- Si hopping along Si²⁺-O-Si³⁺ at a Si(111)/SiO2 interface, model A (across 12: Si-O-Si 135°): PET-MAD (a learned potential) form. energy w.r.t. the atom in c-Si 3.76 eV, E_m 0.349 eV
- Σ5(310) boundary of copper with its compressed atomic site left vacant in a cell enlarged by a factor of 2: PET-MAD (a learned potential) segregation energy normalised per defect -0.418 eV, grain boundary energy per unit area 1.25 J m-2, excess volume per unit area 0.399 angstrom
- insertion reaction of GaH with the H3Si–OH σ bond: OrbMol (a learned potential, on PBE0 structures) E(separated reactants) − E(complex) 7.70 kJ mol⁻¹, E(TS) − E(separated reactants) for insertion 75.77 kJ mol⁻¹, ΔE of reaction -46.20 kJ mol⁻¹
- S-doped Cu Σ13(510) grain boundary (configuration 2, interstitial site 2): PET-MAD (a learned potential) segregation energy normalised per defect -0.923 eV, grain boundary energy per unit area 0.584 J m-2, excess volume per unit area 0.643 angstrom
- coincidence site lattice grain boundary in molybdenum (Σ = 17, (410) boundary plane): r²SCAN grain boundary energy per unit area 2.16 J m-2, excess volume per unit area 0.252 angstrom, resistance-area product 0.7936 fΩ m²
- O on Rh(111): r2SCAN (VASP, four layers) O adsorption energy at 1/4 ML coverage -2.08 eV, differential adsorption energy of oxygen on going from 1/4 to 1/2 monolayer -1.71 eV, adsorption energy of oxygen on increasing the coverage from 1/2 to 1 ML -0.769 eV, Δφ(θ = 1/4 ML) 0.60 eV, surface-normal vibrational wavenumber of O at 1/4 ML 484 cm-1
- O–Si(IV)–O jump of nitrogen around site 59 (∠Si–O–Si = 133° and 174°) in model A of amorphous SiO2 strained by +4.5%: HSE06 form. energy w.r.t. the atom in c-Si 2.55 eV, reaction energy of the hop 1.16 eV
- a-Hf0.50Si0.50/Si interface model 4 with S_Si in plane 3 (site 3, 4 Si in the first shell): HSE06 with spin–orbit coupling segregation energy relative to the bulk -1.21 eV, electron Schottky barrier shift Δφ_Bn -0.491 eV
- Cu Σ3(112) GB with interstitial O at site 1: LDA (CP2K, unrelaxed, minimal basis) resistance-area product 0.8803 fΩ m²
- (20-21) ruthenium grain boundary with oxygen and carbon in interstices 1 and 3, respectively, and fluorine replacing the host atom at the spacious site: PET-MAD (a learned potential) segregation energy normalised per defect -1.41 eV, excess volume per unit area 1.20 angstrom
- carbon jump along the Si²⁺–O–Si⁴⁺ bridge at a rough interface between Si(001) and SiO2 (across 26, Si–O–Si angle of 159°): HSE06 form. energy w.r.t. the atom in c-Si 4.07 eV, reaction energy of the hop 0.339 eV, E_m 0.339 eV
- O/Ru(0001) after exposure to 100 L of O2 at 300 K: kinetic Monte Carlo on PET-MAD (a learned potential) θ_O 0.91 ML
- S-doped Mo Σ5(210) GB (tight-site substitution): PET-MAD (a learned potential) segregation energy normalised per defect -1.91 eV, grain boundary energy per unit area 0.566 J m-2, excess volume per unit area 0.852 angstrom
- (11-23) grain boundary in Ru with O at interstitial sites 1 and 2: LDA (SIESTA, unrelaxed, minimal basis) resistance-area product 0.5088 fΩ m²
- silicon contacted by amorphous Ti0.50Si0.50 (wide sample 3) with the Si atom at site 7 of plane 1 (first neighbours: 5 Ti, 2 Si) replaced by S: r2SCAN (VASP, unrelaxed) segregation energy relative to the bulk -2.03 eV, electron Schottky barrier shift Δφ_Bn -0.0314 eV
- As hopping along CH2(for O)-Si⁴⁺-NH(for O) at a Si(111)/SiO2 interface, model D (around 27: Si-O-Si 148° and 131°): PET-MAD (a learned potential) form. energy w.r.t. the atom in c-Si 4.00 eV, reaction energy of the hop 1.03 eV
- aluminum diffusion via Si⁰-Si³⁺-O in the rough Si(001)/SiO2 interface model (entry 15, d(Si-Si) = 2.32 Å, ∠Si-O-Si = 138°): PET-MAD (a learned potential) reaction energy of the hop -0.150 eV, E_m 0.762 eV
- oxygen adsorbed on a single atomic layer of platinum over silver on gold (111): RPA (GPAW) O adsorption energy at 1/4 ML coverage -1.57 eV, differential adsorption energy of oxygen on going from 1/4 to 1/2 monolayer -0.802 eV, adsorption energy of oxygen on increasing the coverage from 1/2 to 1 ML 0.475 eV
- thallium transfer across the O–Si(IV)–O unit at the Si(001)/SiO2 boundary (model A, site 22, 148° and 130° Si–O–Si linkages): PET-MAD (a learned potential) reaction energy of the hop 0.805 eV, E_m 0.978 eV
- sample 3 of the contact of amorphous Ti0.50(Si,Ge)0.50 on Si0.5Ge0.5 with Ge replaced by Sb at plane 4, site 3 (3 Ge and 1 Si neighbours): a tunnelling model on r2SCAN (VASP, relaxed, spin orbit: False) base-10 logarithm of the contact resistivity in Ω·cm² -9.47
- In in a void of the film (site 2, with 1 Ti and 6 Si as neighbours) at a contact of amorphous Ti0.50Si0.50 on Si, sample 4: a tunnelling model on r2SCAN (VASP, relaxed, spin orbit: False) base-10 logarithm of the contact resistivity in Ω·cm² -8.64
- Si-site As at the junction of amorphous Ti0.50(Si,Ge)0.50 with Si0.5Ge0.5 (sample no. 9, layer 3, site no. 1, local environment: 2 Ge, 2 Si): a tunnelling model on r2SCAN (VASP, relaxed) base-10 logarithm of the contact resistivity in Ω·cm² -9.43
- a-Ti0.50Si0.50/Si interface model 11 with As_Si in plane 4 (site 2, 4 Si in the first shell): a tunnelling model on r2SCAN (VASP, unrelaxed) base-10 logarithm of the contact resistivity in Ω·cm² -9.48
- a Σ11(113) grain boundary in Cu with C in hole 2 and S for its roomy atom, in a 4-fold cell: PET-MAD (a learned potential, grain ang: 18, relaxed ang: 14) segregation energy normalised per defect -0.151 eV, grain boundary energy per unit area 0.232 J m-2, excess volume per unit area 0.565 angstrom
- O_ads on Os/Pd(111) capped with one monolayer of Pt (strain = +3.5%): BEEF-vdW (Quantum ESPRESSO, free layers: 2, layers: 4) O adsorption energy at 1/4 ML coverage -0.922 eV, differential adsorption energy of oxygen on going from 1/4 to 1/2 monolayer -0.566 eV, adsorption energy of oxygen on increasing the coverage from 1/2 to 1 ML 0.198 eV, surface-normal vibrational wavenumber of O at 1/4 ML 404 cm-1
- a Σ7(123) grain boundary in W with O for its roomy atom: r²SCAN segregation energy normalised per defect -3.78 eV, excess volume per unit area 0.581 angstrom
- Al substituting for Si in atomic layer 2 of the interface between amorphous Ti0.50Si0.50 and Si (site 1, coordinated by 1 Ti and 4 Si, sample 7): r²SCAN ΔV (doped − undoped) 4.80 Å³, residual energy after dopant removal 0.00036 eV, residual volume change after dopant removal (absolute value) 0.16 Å³
- a Σ9(114) grain boundary in Mo with O in hole 3: PET-MAD (a learned potential) segregation energy normalised per defect -2.60 eV, excess volume per unit area 0.471 angstrom
- O/W(110) after exposure to 1 L of O2 at 350 K: the mean of r2SCAN and BEEF-vdW adsorption energy of the last O atoms added -4.15 eV, E_ads,avg(O) -4.11 eV
- a-Ni0.50Si0.50/Si interface model 3 with Sb_Si in plane 3 (site 1, 4 Si in the first shell): a tunnelling model on r2SCAN (VASP, relaxed, force limit: 0.02, k points: 4, spin orbit: False) base-10 logarithm of the contact resistivity in Ω·cm² -9.42
- O2 on Os(0001), with oxygen at 3/8 ML, beside the pair: HSE06 (VASP) O2 dissociation barrier 0.33 eV, ΔE for dissociative adsorption of O2 -2.96 eV
- surface oxygen on a monolayer Pt film on Ru(0001) after 1 × 10⁻⁶ Torr·s of O2 at 350 K: PET-MAD (a learned potential) adsorption energy of the last O atoms added -0.983 eV, E_ads,avg(O) -1.44 eV